AlInMg [P4/nmm, tetragonal], neutral vacancy on the In sublattice, pure-element reservoirs, 54-atom supercell
functional: mBEEF
remark: doubtful: it includes the strain energy of another functional's geometry
defect formation energy: 0.47 eV

Sn<sub>3</sub>Y<sub>2</sub>La<sub>3</sub> [P6<sub>3</sub>/mcm, hexagonal], In at the Sn position, 1/12 substitution
functional: HSE06 hybrid DFT
density of states within about 0.4 eV of the Fermi level: 0.691 states/eV per atom

silver tetraiodozincate [Pmn2<sub>1</sub>, orthorhombic], Li at the Zn position, 1/4 substitution
functional: GGA-PBEsol
substitution energy: -0.34 eV

ordered Ta<sub>0.5</sub>Nb<sub>0.5</sub>P<sub>2</sub> [P-1, triclinic]
functional: GGA-PBEsol
energy of mixing from NbP2 and TaP2 in the C2/m structure: -0.768 meV/atom

ordered PtS<sub>0.5</sub>Se<sub>1.25</sub>Te<sub>0.25</sub> [P3m1, trigonal]
functional: r2SCAN+D3(BJ)
lattice constant a: 3.724 Å
lattice constant c: 20.73 Å

Cu<sub>4</sub>La<sub>2</sub>GeP<sub>3</sub> [P-4m2, tetragonal]
functional: vdW-DF3-opt2
density of states within about 0.4 eV of the Fermi level: 0.184 states/eV per atom

Rh<sub>5</sub>W [P-62m, hexagonal]
functional: MACE-MPA-0 (machine-learned potential)
energy of formation: -0.16 eV per atom

Ir<sub>5</sub>Zn<sub>3</sub>Cr [Imm2, orthorhombic]
functional: r2SCAN meta-GGA
net moment: 0.14 μB per atom

CoFeLaB<sub>2</sub> [I-4m2, tetragonal]
functional: vdW-DF-C09
remark: doubtful: it includes the strain energy of another functional's geometry
energy of formation: -0.48 eV per atom

germanium monoselenide [R-3m, rhombohedral], two-dimensional structure, 1 ML
functional: r2SCAN+rVV10
cleavage energy: 0.49 J/m²

Al<sub>3</sub>Ga<sub>2</sub>PtSc<sub>3</sub> [P-62m, hexagonal]
functional: r2SCAN+SOC
density of states within about 0.4 eV of the Fermi level: 0.253 states/eV per atom

IrPbNaH<sub>6</sub> [F-43m, cubic], (110) slab, thickness t = 5.2 Å
functional: HISS
computed smallest direct gap: 3.184 eV